compound & symmetry & case & theory & remark & result \\
\hline
MgGeAs2 & I-42d & Sb on Ge's site & r2SCAN with HSE06 band edges & - & number of unpaired spins in charge state +1 0.00; number of unpaired spins in charge state 0 1 \\
BaCa2(CO3)2F2 & Cmcm & oxygen-on-fluorine antisite defect & r2SCAN with HSE06 band edges & further charges may be stable & number of unpaired spins in charge state +1 0.00; number of unpaired spins in charge state 0 1; number of unpaired spins in charge state -1 0.00 \\